Calculated properties

Q: What does r²SCAN give for the Sr_Zr–Ta_Zr pair in monoclinic zirconia (P2_1/c, monoclinic) (in the q = -1 charge state)?
A: The Bader effective charge of an individual O atom at a distance of 3.2 Å from the defect center is -1.34 e, the Bader effective charge of an individual O atom at a distance of 3.3 Å from the defect center is -1.36 e, the Bader effective charge of an individual O atom at a distance of 3.4 Å from the defect center is -1.33 e, the Bader effective charge of an individual O atom at a distance of 3.6 Å from the defect center is -1.35 e, the Bader effective charge of an individual Zr atom at a distance of 3.7 Å from the defect center is 2.63 e and the Bader effective charge of an individual O atom at a distance of 3.8 Å from the defect center is -1.34 e.

Q: What does r2SCAN+rVV10 give for layered h-AlN (constrained flat) with 18.8 cat.% Mg and charge-compensating nitrogen vacancies (6.25% of N sites) (zero pressure, one Al39Mg9N45 SQS)?
A: The cell volume divided by the number of cation sites is 20.29 Å^3 and the axial ratio c/a is 1.243.

Q: What does rev-vdW-DF2 give for the reaction Rh(EtCp)(chd)* → Rh(chd)* + (EtCp)* on Rh(211) (chd: 1,3-cyclohexadiene) (remark: this method missed its lab check; an adsorbate's ring lies on the surface, and has nearly left its metal; DFT didn't follow the whole path; the saddle is mainly another motion than the bond's breaking)?
A: The activation barrier relative to the adsorbed reactant is 0.17 eV.

Task: estimate the GGA-PBEsol result for one Hf adatom at the triangular-microfaceted B step of the Ir(111) surface (remark: the same calculation in r2SCAN+rVV10 missed its lab check on barriers).
Answer: terrace hopping barrier, upper terrace 0.416 eV, hop barrier for an adatom attached at the step's foot, moving along the step 0.648 eV, activation energy for hopping down over the step edge, starting at the upper edge 0.899 eV, Ehrlich-Schwoebel (ES) barrier, hopping mechanism, as descent saddle minus terrace saddle 0.565 eV, descent saddle-point energy for the exchange mechanism, relative to the upper-edge adsorption site 0.751 eV and ΔEES for the exchange mechanism, ETS(descent) − ETS(terrace) 0.417 eV

Q: What does GGA-PBEsol give for the band of the symmetric In-C stretch of CH3 bonded to In (one mode per cell) at the reacting site after the step O-SiMe3* + InMe3 → O-InMe2* + SiMe4 (earlier: SiMe3(NMe2) binds at O-H and loses NMe2 as HNMe2) on α-cristobalite SiO2(101) with 4.9 single silanols per nm² (1.6 nm² cell) (remark: not checked against measurements; another conformer than in r2SCAN+rVV10; the product may have lower forms; less sure, as it couples to atoms that were held)?
A: The absolute IR intensity A per cell (E-field perpendicular to the surface) is 4.7 km/mol.

Task: estimate the RPBE result for Ir-site Cu at the commensurate IrAl(110)/TaN(0001) heterointerface, with TaN in the WC structure type and Ta-terminated (one solute atom per 1.14 nm², with TaN strained -0.4% and -4.2% to fit a 9:16 surface-cell match at 5.9° rotation) (remark: the same calculation in r2SCAN missed its lab check; an idealized interface, with no sites tried inside the TaN; the conductor would break within itself first).
Answer: solute-induced change in the work of separation per solute atom in the Rice-Wang model, solute on the IrAl side after fracture (negative = embrittling) -0.54 eV

Q: What does r2SCAN+rVV10 give for the reaction In-O + HBr → In-Br + H-O of one molecule with one In-O bond in non-crystalline In2O3 (at one 2.24 Å bond picked for a low transition state, with the attacked In bonded to 5 O, and the leaving O to 4 In at angles of 97°, 101° and 135° to the bond, in the product) (remark: a learned potential made the glass; other bonds change too; the molecule falls apart with no barrier)?
A: The internuclear distance r between the attacked indium and the leaving oxygen is 3.48 Å, the distance between the attacked In and the Br of the molecule is 2.70 Å, the interatomic distance between the reacting molecule's Br and the migrating H is 2.07 Å and the d(O_leaving–H_transferred) is 0.98 Å.

Q: What does r²SCAN give for an O atom (bonded to 2 In and 1 Ga; 3.85 Å from the defect) at interstitial H (charge -1; as a hydroxyl; nearest metals Ga at 2.4 Å, In at 2.5 Å, In at 2.7 Å, In at 2.9 Å and In at 3.0 Å) in amorphous oxide of In and Ga in the atomic ratio 2:1 (remark: such values missed their lab check; a learned potential made the glass; the structure isn't a minimum in HSE06; it may ionize in a larger cell; metals trap two of the electrons, and in HSE06 such forms are almost never as stable as charge +1)?
A: The ¹⁷O QCC (C_Q) is 4.86 MHz and the η (EFG) is 0.49.

Task: estimate the ωB97M-V/SMD//B3LYP-D4 result for Sc–O bond cleavage in Sc(OH)2(H2O)-OSc(OH)2(H2O) (a cluster model of Sc2O3) by OH⁻ in aqueous solution (hydrolytic pathway, 1 M etchant, 3 added explicit waters) (remark: this method missed its lab check; a lower path may exist; the metal has fewer neighbors than in many solids, so may react far more easily than its film; the metal may hold too few waters; ωB97M-V's barriers on metals are below measured ones; forms with a further bridge, which can be much lower, were left out).
Answer: gas-phase electronic contribution to ΔG‡ at 25 °C 90.9 kJ mol⁻¹, ΔΔG‡_solv (continuum model, 25 °C) -44.8 kJ mol⁻¹, vibrational zero-point term in the activation Gibbs energy at T = 25 °C -5.2 kJ mol⁻¹, thermal enthalpy contribution to ΔG‡ at 25 °C 0.6 kJ mol⁻¹ and contribution of the entropy of activation to ΔG‡ at 25 °C (−TΔS‡) -1.1 kJ mol⁻¹

Q: What does BEEF-vdW on rescaled rev-vdW-DF2 geometries give for outward diffusion of hydrogen at the Mo/Si-terminated tetragonal MoSi2(110) surface (least strongly bound atom of the H adlayer (9.3 nm⁻², 5 per cell), from its lowest-energy site within 2.15 Å below the surface to its lowest-energy adsorption site, other adatoms remaining on the surface) (remark: not checked against measurements)?
A: The overall classical barrier height (ZPE excluded) is 0.24 eV.

Task: estimate the r2SCAN+rVV10 result for antipolar Pbca Hf0.5Zr0.5O2 co-doped with 3.12% La on the cation sublattice and 1.56% H on the anion sublattice (zero pressure, one Zr16Hf15LaO63H SQS) (remark: not checked against measurements).
Answer: shortest axis of the pseudocubic unit cell 5.030 Å, intermediate pseudo-cubic cell parameter 5.085 Å and longest pseudocubic axis 5.250 Å

Q: What does r²SCAN give for Mo at the coincidence interface of W(001) with TiN(001) (one solute atom per 0.80 nm², matched at 8:9 surface cells, rotated by 45°, TiN strained by -0.2% and -0.2%) (remark: not checked against measurements; an idealized interface, with no sites tried inside the TiN)?
A: The fracture-surface segregation energy of a solute from a substitutional site in bulk W to the TiN fracture surface, negative if bound is 4.09 eV.